Simulation summary

compound & space group & case & theory & remark & equilibrium activation energy for diffusion by the N vacancy mechanism, relative to its most stable site (Nb-rich limit) [eV] & equilibrium activation energy Q for diffusion via N vacancies in the N-rich limit, measured from its lowest-energy site [eV] \\
\hline
NbN & P-6m2 & dissolved Cd, rich limits set by the pure elements or spontaneous vacancies, ignoring other compounds & PBEsol on r2SCAN geometries & the same calculation in r2SCAN missed its lab check; a structure wasn't relaxed in its final electronic state; this route is in doubt & 8.64 & 16.63 \\